1. Si(100)-(2×1), with one H on each dimer atom, carrying the product of Si-H* + Ru(C6H6)(chd) → Si-Ru(C6H6)(chd·H)*, reaction Ru(C6H6)(chd·H)* + H2 → RuH(C6H6)* + chd·H2, 1.18 nm² periodic slab model: ωB97M-V//r2SCAN+rVV10 (remark: not checked against measurements; a higher saddle may lie on the way; a lower path may exist; the saddle covers only part of the step) activation energy Ea referenced to the adsorbed state 1.20 eV, ΔE‡ relative to the separated reactants 1.09 eV
2. amorphous HfO2 with 6.7×10¹⁴ OH/cm², reaction O-H* + MoCp2H2 → O-MoH(C5H5)2* + H2 (MoCp2H2 = bis(cyclopentadienyl)dihydridomolybdenum), 1.19 nm² periodic slab model: rev-vdW-DF2//r2SCAN+rVV10 (remark: r2SCAN+rVV10 missed its lab check on barriers; one patch of a glass that a learned potential made) activation energy Ea referenced to the adsorbed state 2.03 eV, ΔE‡ relative to the separated reactants 0.94 eV
3. Ru(0001), with a quarter layer of O in hcp hollows (2×2), reaction MoCl5 → MoCl4* + Cl*, 1.01 nm² cell: RPBE//r2SCAN+rVV10 (remark: r2SCAN+rVV10 missed its lab check on barriers) activation energy Ea referenced to the adsorbed state 0.07 eV, ΔE‡ relative to the separated reactants -1.34 eV
4. pristine TiN(100), reaction C4H7O2* → C3H7* + CO2 at a full inhibitor layer of butanoic acid (bound by nPrCOOH → C4H7O2* + ½ H2; 5.6 per nm²), 1.78 nm² periodic slab model: r2SCAN+rVV10 (remark: this method missed its lab check on layers' densities and losses; a higher saddle may lie on the way) barrier height 3.18 eV
5. β-Si3N4(0001) with 6.0 OH and 6.0 NH per nm², carrying the product of O-H* + Mo(C6H6)2 → O-Mo(C6H6)(C6H6·H)*, reaction Mo(C6H6)(C6H6·H)* + H2 → MoH(C6H6)(C6H6·H)* + H* (with that H on an atom that held the fragment), 1.50 nm² periodic slab model: HSE06-D3(BJ)//r2SCAN+rVV10 (remark: not checked against measurements; a higher saddle may lie on the way; a lower path may exist; the slab has a lower form) activation energy Ea referenced to the adsorbed state 0.98 eV, ΔE‡ relative to the separated reactants 0.88 eV
6. amorphous Al2O3 with no terminating surface groups, reaction Ru(PhEt)(Et-chd) → Ru(PhEt)* + Et-chd (Ru(PhEt)(Et-chd) = (1-ethyl-1,4-cyclohexadiene)(ethylbenzene)ruthenium), 1.11 nm² periodic slab model: ωB97M-V//r2SCAN+rVV10 (remark: r2SCAN+rVV10 missed its lab check on barriers; a higher saddle may lie on the way; a lower path may exist; crowded by its periodic images; includes a rearrangement of the surface; one patch of a glass that a learned potential made; the saddle may be that of another motion) activation energy Ea referenced to the adsorbed state 1.90 eV
7. bare tungsten(110), reaction Mo(C6H6)2 → C12H11Mo* + H* (by C-H scission) at a full inhibitor layer of aniline (bound by aniline → C6H6N* + ½ H2; 2.7 per nm²), 1.48 nm² periodic slab model: rev-vdW-DF2//r2SCAN+rVV10 (remark: not checked against measurements; the inhibitors move aside, over an unknown barrier) activation energy Ea referenced to the adsorbed state 1.38 eV
8. bare molybdenum(110), reaction MoF6 → MoF6* (between the inhibitors) at a full inhibitor layer of butanal (bound by butanal → C4H7O* + ½ H2; 5.9 per nm²), less one molecule per cell,, 1.54 nm² periodic slab model: rev-vdW-DF2//r2SCAN+rVV10 (remark: not checked against measurements; the adsorbed precursor is ionized, so this holds only at about one per cell; the top may be a constrained point on the way into the layer) activation energy Ea referenced to the adsorbed state 0.65 eV
9. amorphous WO3 with 4.1 OH per nm² (a model of tungsten's native oxide), carrying the product of O-H* + Ru(acac)2(CO)2 → O-Ru(acac)(CO)2* + Hacac, reaction Ru(acac)(CO)2* + H2 → RuH(CO)2* + Hacac, 1.46 nm² periodic slab model: rev-vdW-DF2//r2SCAN+rVV10 (remark: not checked against measurements; a lower path may exist; one patch of a glass that a learned potential made; the precursor's own reaction is doubtful) activation energy Ea referenced to the adsorbed state 1.51 eV, ΔE‡ relative to the separated reactants 1.43 eV
10. bare copper(111), reaction 2 PC8H18O3* → PC8H18O2* + PC8H17O3* + HO* at a full inhibitor layer of octylphosphonic acid (bound by OctPO3H2 → PC8H18O3* + ½ H2; 5.4 per nm²), 1.48 nm² periodic slab model: RPBE//r2SCAN+rVV10 (remark: r2SCAN+rVV10 missed its lab check on layers' densities and losses; a lower path may exist; other bonds change too) barrier height 3.42 eV
11. methylated amorphous SiO2 (a model of SiOCH), with 2.8 Si-CH3 and 1.4 OH per nm², carrying the product of O-H* + Mo(NMe2)4 → O-Mo(NMe2)3* + HNMe2, reaction Mo(NMe2)3* + H2 → MoH(NMe2)2* + HNMe2, 1.45 nm² periodic slab model: optB88-vdW//r2SCAN+rVV10 (remark: not checked against measurements; a bond of the adsorbed molecule is much longer than in the gas; one patch of a glass that a learned potential made; the reference surface isn't in its lowest form; the reference surface relaxed to a lower form; the slab may have a lower form) activation energy Ea referenced to the adsorbed state 1.24 eV
12. distorted cubic TaN(100), bare, reaction HfCl4 → HfCl3* + Cl* at a full inhibitor layer of pyridine (bound by pyridine → C5H4N* + ½ H2; 5.2 per nm²), 1.54 nm² periodic slab model: optB88-vdW//r2SCAN+rVV10 (remark: not checked against measurements; from a constrained structure, not a true saddle; its electronic state is in doubt; the ideal slab's distortion is peculiar to this cell; the reference layer relaxed to a lower form; the top may be a constrained point on the way into the layer) activation energy Ea referenced to the adsorbed state 2.46 eV
13. Si0.5Ge0.5(100)-(2×1), with one Cl on each dimer atom, reaction PH2(tBu) → PH(tBu)* + H* (PH2(tBu) = (tert-butyl)phosphine), 1.22 nm² cell: HSE06-D3(BJ)//r2SCAN+rVV10 (remark: r2SCAN+rVV10 missed its lab check on barriers; a lower, reacted state exists; one random arrangement of the alloy) activation energy Ea referenced to the adsorbed state 1.15 eV
14. amorphous Si2N2O with surface coverages of 1.7 nm⁻² for NH2, 3.4 nm⁻² for OH and 3.4 nm⁻² for NH, reaction O-H* + Ru(dmbd)(CO)3 → O-Ru(CO)3(dmbd·H)* (Ru(dmbd)(CO)3 = tricarbonyl(2,3-dimethylbutadiene)ruthenium), 1.18 nm² periodic slab model: optB88-vdW//r2SCAN+rVV10 (remark: r2SCAN+rVV10 missed its lab check on barriers; its edge-sharing tetrahedra may be unusually reactive; one patch of a glass that a learned potential made; the slab has a lower form) activation energy Ea referenced to the adsorbed state 2.08 eV, ΔE‡ relative to the separated reactants 1.10 eV
15. wurtzite CoO(0001) with 5.7 bridging OH per nm² (a model of cobalt's native oxide), carrying the product of Ru(dmbd)(CO)3 → Ru(dmbd)(CO)2* + CO, reaction Ru(dmbd)(CO)2* + H2 → Ru(dmbd)(CO)2(H2) (which leaves the surface), 1.40 nm² cell: rev-vdW-DF2//r2SCAN+rVV10 (remark: not checked against measurements; this method nearly closes the oxide's gap) activation energy Ea referenced to the adsorbed state 1.02 eV, ΔE‡ relative to the separated reactants 0.95 eV